In–N bond cleavage in InCl2(H2O)-NHIn(OH)2(H2O) (a cluster model of InN) by HCl in aqueous solution, reactants plus 3 explicit H2O, preformed etchant complex conc. 1 M, incoming group attaches to the metal first
functional: ωB97M-V/SMD//B3LYP-D4
remark: this method missed its lab check; the change with temperature is unreliable; the metal has fewer neighbors than in many solids, so may react far more easily than its film; the metal may hold too few waters; ωB97M-V's barriers on metals are below measured ones; forms with a further bridge, which can be much lower, were left out
Gibbs energy of activation at 80 °C taken as the largest increase from the reactants or any preceding minimum: 67.6 kJ mol⁻¹
common logarithm of the transition-state theory (TST) rate per bond per second with 1 molar pre-associated etchant at 80 °C: 2.9

rutile (titania), substitutional mercury impurity at the titanium site (Hg_Ti), M_tot = 0 μ_B at q = 0, M_tot = 1 μ_B at q = -1, metastable state at q = -1
functional: HSE06 hybrid DFT
remark: one charge is never the lowest (negative U); depends on the cell's size; such values missed their lab check
effective vibrational quantum ħΩ at charge 0 along the generalized coordinate Q between charge states 0 and -1: 44 meV
Franck–Condon relaxation energy in charge state -1 after a vertical transition from charge state 0: 0.53 eV
Huang–Rhys factor in charge state -1, starting from the geometry of charge state 0: 9.7
effective vibrational quantum ħΩ at charge -1 along the generalized coordinate Q between charge states 0 and -1: 40 meV